Simulation summary

| formula | space group | functional | remark | electrical conductivity per relaxation time σ/τ of the undoped material at 600 K [×10¹⁸ per Ω m s] | electrical conductivity per relaxation time σ/τ of the undoped material at 900 K [×10¹⁸ per Ω m s] |
|---|---|---|---|---|---|
| Ba2PdTiO6 | Fm-3m | r2SCAN+SOC | The undoped crystal's own electrons and holes change the coefficient by 10 μV/K or more up to 10¹⁹ per cm³ at 600 K and up to 10²⁰ at 900 K, and the second set's often at heavier doping and lower temperature too. Those values, of which some even have their sign reversed, hang on the gap, and on giving electrons and holes the same relaxation time. r2SCAN usually makes a gap too narrow. HSE06 gives these bands a gap of 2.05 eV | 0.019 | 0.43 |